Computed values

DFT (LDA) run on ordered Rb0.5Na0.5PbSb0.5As0.5 (Cm) finished: formation energy referenced to the P3m1 phases of RbNaPb2As2 and RbNaPb2Sb2 = 8.421 meV atom⁻¹